We ran RPBE//r2SCAN+rVV10 on the etch step (*C)2CF2 + H(g) → (*C)CHF2 + *C• (H• breaking the C-C back bond; once the site has reacted with 1 F2) on diamond(100)(2×1) with each dimer atom capped by one F (1.01 nm² cell) (remark: r2SCAN+rVV10 missed its lab check on barriers; semilocal DFT tends to lower or remove radicals' barriers) and found that its activation energy from the adsorbed state is 1.63 eV, its transition-state energy relative to the separated reactants is 1.67 eV, its reverse reaction barrier is 3.60 eV and its overall barrier (largest rise from any state to a later one) is 1.67 eV.

When the etch step CH2F2(g) → CH2F (on 1 P) + F (on 1 Ga) (CH2F2 breaking its C-F bond) on unpassivated GaP(110) surface (1.25 nm² cell) is calculated with RPBE//r2SCAN+rVV10 (remark: not checked against measurements), the activation energy from the adsorbed state is 1.07 eV, the transition-state energy relative to the separated reactants is 1.18 eV, the reverse reaction barrier is 1.85 eV and the overall barrier (largest rise from any state to a later one) is 1.18 eV.

When the reaction AsH2C(CH3)3(g) → AsHC(CH3)3* + H* (dissociative adsorption; AsHC(CH3)3 goes to the Ge atom and H to the Sn atom) at the two atoms of one dimer (bare Ge and bare Sn) on otherwise H-passivated Ge(001)-2×1 surface (2.56 nm² cell) is calculated with rev-vdW-DF2//r2SCAN+rVV10 (remark: r2SCAN+rVV10 missed its lab check on barriers), the activation energy from the adsorbed state is 0.82 eV, the transition-state energy relative to the separated reactants is -0.26 eV and the E_a,rev is 0.98 eV.

We ran RPBE//r2SCAN+rVV10 on the reaction GeH3SiH3(g) → GeH2SiH3* + H* (dissociative adsorption; GeH2SiH3 goes to the Ge rest atom and H to the Ge adatom) at an adatom and the nearest rest atom (bare Ge and bare Ge) on clean Ge(111)-2×2 with adatoms (1.66 nm² cell) (remark: r2SCAN+rVV10 missed its lab check on barriers; a lower path may exist) and found that its activation energy from the adsorbed state is 0.93 eV, its transition-state energy relative to the separated reactants is 1.15 eV, its E_a,rev is 1.48 eV and its overall energy barrier (largest rise from any state to a later one) is 1.15 eV.

We ran r2SCAN+rVV10 on the ligand transfer F* + SiCl4 → Cl* + SiFCl3, which hands Cl to the added Zn atom (originally bonded to 5 F) on ZnF2(110) with one added ZnF2 unit (1.65 nm² cell) (remark: this method missed its lab check on barriers; a barrierless path may exist) and found that its activation energy from the adsorbed state is 0.17 eV, its transition-state energy relative to the separated reactants is -0.64 eV and its reverse barrier from the adsorbed products is 0.74 eV.

We ran rev-vdW-DF2//r2SCAN+rVV10 on the etch step *GaCl2 + HCl(g) → *GaCl2-Cl + H (on 1 N), where Cl is shared with Ga and Ga (HCl splitting its H-Cl bond) on 3/4-ML Cl-covered GaN(0001) (ML = one Cl per top Ga) (1.05 nm² cell) (remark: not checked against measurements; a higher saddle may lie on the way; a lower path may exist; the polar slab has an unscreened field; the saddle covers only a later part of the step) and found that its activation energy from the adsorbed state is 2.12 eV, its transition-state energy relative to the separated reactants is 1.94 eV and its overall barrier (largest rise from any state to a later one) is 2.12 eV.

We ran HSE06-D3(BJ)//r2SCAN+rVV10 on the etch step *PH + HCl(g) → Cl (on 1 In) + *PH-H (HCl splitting its H-Cl bond; once the site has reacted with 1 HCl) on InP(110) (clean surface) (1.47 nm² cell) (remark: not checked against measurements; a barrierless path may exist) and found that its activation energy from the adsorbed state is 0.90 eV, its transition-state energy relative to the separated reactants is 0.05 eV and its E_a,rev is 0.58 eV.

We ran r2SCAN on r2SCAN+rVV10 geometries on the reaction Zn-O + NH3 → Zn-NH2 + H-O of one molecule with one Zn-O bond in non-crystalline ZnSnO3 (at one 1.91 Å bond picked as typical, with the attacked Zn bonded to 4 O, and the leaving O to 2 Zn and 1 Sn at angles of 103° and 117° to the bond) (remark: barely checked against measurements; a learned potential made the glass; other bonds change too; probably about 0.2 eV too low, to judge by coupled cluster on molecules; the search is unsure in glasses with a metal; next to no barrier is left with zero-point energy) and found that its E_TS − E(lowest state of the molecule beside the bond) is 0.10 eV.

We ran r2SCAN on r2SCAN+rVV10 geometries on the reaction Ga-O + H2O → Ga-OH + H-O of one molecule with one Ga-O bond in non-crystalline InGaZnO4 (at one 1.87 Å bond picked as typical, with the attacked Ga bonded to 5 O, and the leaving O to 1 Ga, 2 Zn and 1 In at angles of 103°, 106° and 131° to the bond) (remark: barely checked against measurements; a learned potential made the glass; other bonds change too; probably about 0.2 eV too low, to judge by coupled cluster on molecules; the search is unsure in glasses with a metal; includes the molecule's move from another atom, where it may react more easily; the attacked bond doesn't fully break) and found that its E_TS − E(lowest state of the molecule beside the bond) is 1.19 eV.

We ran RPBE//r2SCAN+rVV10 on the reaction SiH2Cl2(g) → SiHCl2* + H* (dissociative adsorption) at the two atoms of one dimer (bare Si and bare Si) on clean Si(001)-(2×1) (2.36 nm² cell) (remark: r2SCAN+rVV10 missed its lab check on barriers) and found that its activation energy from the adsorbed state is 0.08 eV.

When the etch step (*O)Si(OH)3 + H2O(g) → *OH + Si(OH)4(g) (H2O breaking the last Si-O back bond; once the site has reacted with 2 H2O) on α-quartz SiO2(10-10) with 7.6 vicinal silanols per nm² (1.31 nm² cell) is calculated with rev-vdW-DF2//r2SCAN+rVV10 (remark: r2SCAN+rVV10 missed its lab check on barriers), the activation energy from the adsorbed state is 1.40 eV, the transition-state energy relative to the separated reactants is 0.63 eV, the reverse barrier from the adsorbed products is 0.88 eV and the overall reaction barrier, taken as the greatest climb from any state to a later one on the energy profile including desorption is 1.48 eV.

When the reaction Ge-O + CH3OH → Ge-OCH3 + H-O of one molecule with one Ge-O bond in non-crystalline GeO2 (at one 1.77 Å bond picked for a low transition state, with the attacked Ge bonded to 4 O, and the leaving O to 2 Ge at an angle of 124° to the bond) is calculated with r2SCAN+rVV10 (remark: barely checked against measurements; a learned potential made the glass; other bonds change too; probably about 0.2 eV too low, to judge by coupled cluster on molecules; includes the molecule's move from another atom, where it may react more easily), the E_TS − E(lowest state of the molecule beside the bond) is 0.80 eV.

When the etch step (*Si)2(*SiH)GeF + HF(g) → (*Si)2GeF2 + *SiH2 (HF breaking the Ge-Si dimer bond) on H-terminated Si0.5Ge0.5(100)-(2×1) surface with one H per dimer atom (at a site where one Ge atom starts bonded to F at 1.76, Si at 2.40, Si at 2.41, Si at 2.45 Å, 1.22 nm² cell) is calculated with ωB97M-V//r2SCAN+rVV10 (remark: r2SCAN+rVV10 missed its lab check on barriers; one random arrangement of the alloy), the activation energy from the adsorbed state is 1.83 eV.

When the reaction N-SiMe(NMe2)2* + NH3 → N-SiMe(NH2)(NMe2)* + HNMe2 (co-reactant's ligand exchange; following N-H* + SiMe(NMe2)3 → N-SiMe(NMe2)2* + HNMe2; the grafted Si is bonded to one NH of the surface) on β-Si3N4(0001) (NH2: 6.0/nm², NH: 6.0/nm²) (1.50 nm² cell) is calculated with r2SCAN+rVV10 (remark: this method missed its lab check on barriers), the activation energy from the adsorbed state is 1.67 eV, the transition-state energy relative to the separated reactants is 1.23 eV and the reverse barrier from the adsorbed products is 1.55 eV.

We ran r2SCAN+rVV10 on the etch step *Zr + *OH + HF(g) + H2O(g) → *Zr-F + H2O(g) + H2O(g) (HF turning OH into H2O, with H2O as the proton's relay) on hydroxylated monoclinic ZrO2(001), with 7.5 bridging OH per nm² (1.07 nm² cell) (remark: not checked against measurements; the barrier may be largely the molecule's release from another site) and found that its activation energy from the adsorbed state is 0.51 eV, its transition-state energy relative to the separated reactants is -1.20 eV and its reverse barrier from the adsorbed products is 0.19 eV.

We ran rev-vdW-DF2//r2SCAN+rVV10 on the etch step (*Si)3CH + HF(g) → (*Si)3CF + H2(g) (HF replacing H) on 4H-SiC(000-1), with one H on each top C atom (0.98 nm² cell) (remark: r2SCAN+rVV10 missed its lab check on barriers; on the hexagonally stacked one of this polytype's two terraces) and found that its activation energy from the adsorbed state is 3.68 eV, its transition-state energy relative to the separated reactants is 3.52 eV and its reverse barrier from the adsorbed products is 2.33 eV.

We ran r2SCAN+rVV10 on the reaction WCl5 → WCl4* + Cl* (dissociative adsorption) on bare Nb(110) surface (1.23 nm² cell) (remark: this method missed its lab check on barriers) and found that its activation energy from the adsorbed state is 0.09 eV and its transition-state energy relative to the separated reactants is -7.88 eV.

When the reaction Nb-O + NH3 → Nb-NH2 + H-O of one molecule with one Nb-O bond in amorphous Nb2O5 (at one 1.86 Å bond picked for a low product, with the attacked Nb bonded to 5 O, and the leaving O to 2 Nb at an angle of 110° to the bond) is calculated with r2SCAN+rVV10 (remark: barely checked against measurements; a learned potential made the glass; other bonds change too; probably about 0.2 eV too low, to judge by coupled cluster on molecules; the search is unsure in glasses with a metal; the attacked bond doesn't fully break), the E_TS − E(lowest state of the molecule beside the bond) is 1.11 eV.

When the reaction Bi (adatom) + Si (top layer) → Bi (top layer) + Si (adatom) (an adatom's exchange into the top layer) on clean Si(001)-(2×1) (2.36 nm² cell) is calculated with RPBE//r2SCAN+rVV10 (remark: not checked against measurements), the forward activation energy is 1.33 eV and the E_a,rev is 1.25 eV.

When the reaction Si2H6(g) → SiH3* + SiH3* (dissociative adsorption; SiH3 goes to the In adatom and SiH3 to the In rest atom) at an adatom and the nearest rest atom (bare In and bare In) on clean InN(0001)-2×2 with In adatoms (1.30 nm² cell) is calculated with rev-vdW-DF2//r2SCAN+rVV10 (remark: r2SCAN+rVV10 missed its lab check on barriers; a lower path may exist; its electronic state is in doubt; the surface has already gained unpaired spins), the activation energy from the adsorbed state is 0.99 eV and the overall energy barrier (largest rise from any state to a later one) is 0.99 eV.

When the ligand transfer F* + AlCl2(CH3) → Cl* + AlFCl(CH3), which hands Cl to a top Sn atom (originally bonded to 5 O and 1 F) on fluorinated rutile SnO2(110), with 9.3 F per nm² (1.29 nm² cell) is calculated with rev-vdW-DF2//r2SCAN+rVV10 (remark: r2SCAN+rVV10 missed its lab check on barriers; a lower path may exist; sensitive to the slab's thickness), the activation energy from the adsorbed state is 0.12 eV, the transition-state energy relative to the separated reactants is -1.04 eV and the reverse barrier from the adsorbed products is 0.50 eV.

When the etch step *Al + *OH + HCl(g) + H2O(g) → *Al-Cl + H2O(g) + H2O(g) (HCl turning OH into H2O, with H2O as the proton's relay) on AlN(0001) surface with three quarters of its outermost Al atoms capped by OH and the remainder by H2O (1.00 nm² cell) is calculated with rev-vdW-DF2//r2SCAN+rVV10 (remark: not checked against measurements; a higher saddle may lie on the way; a lower path may exist; other bonds change too; the polar slab has an unscreened field; the saddle covers only a later part of the step; the surface is metastable, as it has a lower form), the activation energy relative to the start of the reaction path is 0.60 eV and the transition-state energy relative to the separated reactants is -0.80 eV.

When the reaction Si-O + HF → Si-F + H-O of one molecule with one Si-O bond in non-crystalline La2Si2O7 (at one 1.66 Å bond picked as typical, with the attacked Si bonded to 4 O, and the leaving O to 2 Si at an angle of 118° to the bond) is calculated with rev-vdW-DF2 on r2SCAN+rVV10 geometries (remark: barely checked against measurements; a learned potential made the glass; other bonds change too; probably about 0.2 eV too low, to judge by coupled cluster on molecules; the search is unsure in glasses with a metal; the highest of 2 saddles; includes the molecule's move from another atom, where it may react more easily; the attacked bond doesn't fully break), the E_TS − E(lowest state of the molecule beside the bond) is 0.43 eV.

We ran HSE06-D3(BJ)//r2SCAN+rVV10 on the etch step PF3(g) → F (on 1 Al) + PF2 (on 1 O) (PF3 breaking its P-F bond) on clean amorphous Al2O3 surface (1.11 nm² cell) (remark: not checked against measurements; one patch of a glass that a learned potential made) and found that its activation energy from the adsorbed state is 0.09 eV, its transition-state energy relative to the separated reactants is -0.62 eV and its E_a,rev is 1.58 eV.